gaseous Cr(CO)4(PF3) (name: tetracarbonyl(trifluorophosphine)chromium) was studied in ωB97M-V//ωB97X-D3(BJ) (remark: a ground state's spin is unsure), where its ΔE_relax (cation, neutral geometry → cation geometry) equals -0.52 eV.

Within ωB97M-V//ωB97X-D3(BJ), gaseous TiCl3(NMe2) (name: trichloro(dimethylamido)titanium) (remark: the ion is at best metastable) is found to have a ΔE_relax (cation, neutral geometry → cation geometry) of -0.62 eV.

Within ωB97M-V//ωB97X-D3(BJ), gaseous MnCp(CO)2(PF3) (name: dicarbonyl(cyclopentadienyl)(trifluorophosphine)manganese) is found to have a ΔE_relax (cation, neutral geometry → cation geometry) of -0.51 eV.

Within ωB97M-V//ωB97X-D3(BJ), gaseous ScEt2(NH2) (name: amidodiethylscandium) is found to have a ΔE_relax (cation, neutral geometry → cation geometry) of -0.74 eV.

Within ωB97M-V//ωB97X-D3(BJ), gaseous TeMe(NHtBu) (name: (tert-butylamido)(methyl)tellurium) (remark: the ion is at best metastable) is found to have a ΔE_relax (cation, neutral geometry → cation geometry) of -0.57 eV.

gaseous Zr(OMe)3(OSiMe3) (name: trimethoxo(trimethylsiloxo)zirconium) was studied in ωB97M-V//ωB97X-D3(BJ), where its ΔE_relax (cation, neutral geometry → cation geometry) equals -0.88 eV.

gaseous LaCp2Br (name: bromobis(cyclopentadienyl)lanthanum) was studied in ωB97M-V//ωB97X-D3(BJ), where its ΔE_relax (cation, neutral geometry → cation geometry) equals -0.51 eV and its ΔE for anion relaxation from the neutral equilibrium structure equals -0.10 eV.

Within ωB97M-V//ωB97X-D3(BJ), gaseous CrO2(OiPr)2 (name: diisopropoxodioxochromium) (remark: the ion is at best metastable) is found to have a ΔE_relax (cation, neutral geometry → cation geometry) of -0.56 eV.

Within ωB97M-V//ωB97X-D3(BJ), gaseous Fe(C6H6)(C4H6) (name: (benzene)(butadiene)iron) is found to have a ΔE_relax (cation, neutral geometry → cation geometry) of -0.55 eV.

Within ωB97M-V//ωB97X-D3(BJ), gaseous TaCl4(Me-amd) (name: tetrachloro(N,N'-dimethylacetamidinato)tantalum) is found to have a ΔE_relax (cation, neutral geometry → cation geometry) of -0.52 eV and a ΔE for anion relaxation from the neutral equilibrium structure of -0.24 eV.